formula & case & method & remark & result \\
\hline
the gas-phase dissociative ionization e⁻ + NiH(iPr-amd) → Ni(iPr-amd)⁺ + H + 2 e⁻ & iPr-amd: N,N'-diisopropylacetamidinato & ωB97M-V//ωB97X-D3(BJ) & not checked against measurements & thermochemical threshold Eth(0 K) 8.90 eV \\
amorphous Ga-Zn mixed oxide with a molar Ga-to-Zn ratio of 1:1 & O atom (bonded to 2 Ga and 1 Zn; 3.94 Å from the defect) at interstitial H (charge +1; as a hydroxyl; nearest metals Zn at 2.2 Å, Ga at 2.3 Å, Zn at 2.4 Å, Zn at 2.6 Å and Ga at 2.6 Å) & DFT (r2SCAN) & not checked against measurements; a learned potential made the glass; without the cell's charged background, about 0.2 eV higher per unit of positive charge; with the core hole its sign may differ & O 1s XPS binding energy shift (initial-state approximation) referenced to the mean of all O sites in the defect-free film 0.12 eV; initial-state O 1s core-level shift (CLS) from the same atom's binding energy in the pristine structure 0.26 eV \\
wurtzite AlN & gallium at the aluminum position adjacent to an interstitial hydrogen atom, charge -1, Cs symmetry, local vibrational mode: the 3rd highest of 3 & DFT (r2SCAN) & - & kinetic energy distribution (KED) fraction for the H atom in the defect 0.95; angle of the mode eigenvector to the crystallographic c axis at the defect's hydrogen atom 1 degrees \\
rutile GeO2 & interstitial copper atom & DD-RSH-CAM + a hydrogenic model with r2SCAN's band mass & a lower state may be missing; less sure for a partly filled d or f shell; the host's gap may be too wide; this method missed its lab check & trap level Et − Ev (1+/0) 5.17 eV; donor ionization energy (1+/0) 0.02 eV \\